According to r²SCAN, amorphous Hf$_{0.77}$Al$_{0.18}$Si$_{0.05}$O$_{x}$ (remark: a learned potential made the glass) has a static k value of 15.6.
At the r²SCAN level, amorphous Zn$_{0.7}$Hf$_{0.3}$O$_{1.3}$ (remark: a learned potential made the glass) shows a static k value of 14.7.
According to r²SCAN, amorphous Hf$_{0.3}$Zn$_{0.27}$Sn$_{0.25}$Ga$_{0.18}$O$_{1.64}$ (remark: a learned potential made the glass) has a static k value of 15.5.
According to r²SCAN, amorphous Ta$_{0.57}$Si$_{0.34}$Nb$_{0.09}$O$_{2.33}$ (remark: a learned potential made the glass) has a static k value of 12.7.
At the r²SCAN level, amorphous Zn52Sn48 oxide (remark: a learned potential made the glass) shows a static k value of 14.0.
At the r²SCAN level, amorphous Al$_{0.88}$Sr$_{0.12}$O$_{x}$ (remark: a learned potential made the glass) shows a static k value of 9.26.
According to r²SCAN, amorphous In$_{0.37}$Ga$_{0.29}$Sn$_{0.19}$Zn$_{0.15}$O$_{1.52}$ (remark: a learned potential made the glass) has a static k value of 14.3.
At the r²SCAN level, amorphous Si$_{0.62}$Y$_{0.38}$O$_{1.81}$ (remark: a learned potential made the glass) shows a static k value of 8.67.
At the r²SCAN level, amorphous Zr$_{0.53}$Mg$_{0.47}$O$_{1.53}$ (remark: a learned potential made the glass) shows a static k value of 19.4.
At the r²SCAN level, amorphous Ta$_{0.51}$Hf$_{0.19}$Si$_{0.16}$Sr$_{0.14}$O$_{2.11}$ (remark: a learned potential made the glass) shows a static k value of 13.9.
At the r²SCAN level, amorphous B$_{0.68}$Ge$_{0.16}$Si$_{0.16}$O$_{1.66}$ (remark: a learned potential made the glass) shows a static k value of 4.00.
At the r²SCAN level, amorphous silicon aluminum boron oxynitride (Si$_{0.72}$Al$_{0.17}$B$_{0.11}$O$_{0.911}$N$_{0.633}$) (remark: a learned potential made the glass) shows a static k value of 6.19.
At the r²SCAN level, amorphous HfSiO$_{x}$ (Hf:Si = 79:21) (remark: a learned potential made the glass) shows a static k value of 15.9.
According to r²SCAN, amorphous Sn$_{0.58}$Al$_{0.23}$In$_{0.19}$O$_{1.79}$ (remark: a learned potential made the glass) has a static k value of 14.6.
According to r²SCAN, amorphous Hf39Al31La30 oxide (remark: a learned potential made the glass) has a static k value of 18.3.
At the r²SCAN level, amorphous Si$_{0.93}$Sr$_{0.07}$O$_{x}$ (remark: a learned potential made the glass) shows a static k value of 4.43.
At the r²SCAN level, amorphous Ti$_{0.63}$Nb$_{0.3}$Ta$_{0.07}$O$_{2.19}$ (remark: a learned potential made the glass) shows a static k value of 28.6.
At the r²SCAN level, amorphous Se$_{0.54}$Ga$_{0.2}$Ge$_{0.14}$Si$_{0.12}$ (remark: a learned potential made the glass) shows a static k value of 11.8.
At the r²SCAN level, amorphous Al$_{0.46}$Ta$_{0.29}$Hf$_{0.25}$O$_{1.92}$ (remark: a learned potential made the glass) shows a static k value of 13.6.
According to r²SCAN, amorphous In$_{0.77}$Zn$_{0.13}$Ge$_{0.1}$O$_{x}$ (remark: a learned potential made the glass) has a static k value of 15.8.
At the r²SCAN level, amorphous Y$_{0.9}$Hf$_{0.1}$O$_{x}$ (remark: a learned potential made the glass) shows a static k value of 18.6.
At the r²SCAN level, amorphous SnZnInO$_{x}$ (Sn:Zn:In = 46:42:12) (remark: a learned potential made the glass) shows a static k value of 14.0.
At the r²SCAN level, amorphous Se$_{0.58}$S$_{0.29}$As$_{0.13}$ (remark: a learned potential made the glass) shows a static k value of 7.26.
At the r²SCAN level, amorphous Sn42Ge30In28 oxide (remark: a learned potential made the glass) shows a static k value of 14.0.
According to r²SCAN, amorphous Se$_{0.46}$S$_{0.31}$Ge$_{0.23}$ (remark: a learned potential made the glass) has a static k value of 6.63.
At the r²SCAN level, amorphous Hf$_{0.37}$Zr$_{0.36}$Al$_{0.27}$O$_{1.86}$ (remark: a learned potential made the glass) shows a static k value of 16.9.
According to r²SCAN, amorphous Al$_{0.55}$Lu$_{0.26}$Sr$_{0.19}$O$_{1.41}$ (remark: a learned potential made the glass) has a static k value of 9.70.
According to r²SCAN, amorphous La62Hf38 oxide (remark: a learned potential made the glass) has a static k value of 23.1.
At the r²SCAN level, amorphous Al$_{0.62}$Mg$_{0.33}$Si$_{0.05}$O$_{1.36}$ (remark: a learned potential made the glass) shows a static k value of 8.30.
At the r²SCAN level, amorphous Al65Ta21Ti14 oxide (remark: a learned potential made the glass) shows a static k value of 12.1.
According to r²SCAN, amorphous Ti$_{0.91}$Al$_{0.09}$O$_{x}$ (remark: a learned potential made the glass) has a static k value of 31.9.
At the r²SCAN level, amorphous Si78Al22 oxynitride with 64% N (remark: a learned potential made the glass) shows a static k value of 7.81.